Simulation summary

GFN1-xTB (tight binding) run on ordered Ga₀.₂₅Al₀.₇₅As (P2/m), (100) in-plane biaxial strain of +2%, no out-of-plane cell relaxation (remark: doubtful: it relaxed to a cell whose proportions differ from the given one's by over 8%) finished: energy relative to the unstrained structure = 7.335 meV atom⁻¹, average in-plane stress (tensile positive) = 3.154 GPa
DFT-LDA run on TaSi₄C₃Ge₂ (P3m1) (remark: doubtful: it includes the strain energy of another functional's geometry) finished: formation enthalpy = 0.1 eV/atom